slab model of the monoclinic ZrO2 (110) surface (P21/c, free-standing, 8 cation layers), 3 HCl adsorbed on each surface per 39 Å² cell by LDA on r²SCAN+rVV10 geometries (remark: not checked against measurements) → surface energy (mean of both faces, relative to the crystal and free HCl at 0 K) -0.58 J/m², energy relative to the bulk monoclinic (P21/c) phase and free HCl at 0 K -173.5 meV per cation, energy change from the bare film (per HCl taken up, negative if favorable) -1.716 eV
a free-standing (110) film of 8 cation layers cut from polar orthorhombic (Pca21) HfO2, polar axis c, with 5 H2O taken up on each face per 36 Å² cell by r²SCAN+rVV10 (remark: this method missed its lab check) → surface energy (mean of both faces, relative to the crystal and free H2O at 0 K) -0.95 J/m², energy change from the bare film (per H2O taken up, negative if favorable) -1.378 eV
isolated slab with 6 metal-atom layers built from bulk ferroelectric Pca21 Hf0.5Zr0.5O2 in the (100) orientation, P_s along c, interleaved Hf and Zr atomic layers, double-sided H2O adsorption, 4 per side per 26 Å² cell by LDA on r²SCAN+rVV10 geometries (remark: the same calculation in r2SCAN+rVV10 missed its lab check) → surface energy (mean of both faces, relative to the crystal and free H2O at 0 K) -1.76 J/m², energy change from the bare film (per H2O taken up, negative if favorable) -1.427 eV